{"formula": "PtS", "sg": "P4₂/m, No. 84", "case": "(001) in-plane biaxial strain of -1.5%", "xc": "DFT-LDA", "remark": "doubtful: the gap is so narrow that the bands may be crossed or inverted", "computed smallest direct gap [eV]": 0.178, "experimental value": "PtS (tetragonal, B17, P42/mmc): band gap 0.64 eV (polycrystal, thermal gap, p-type)"}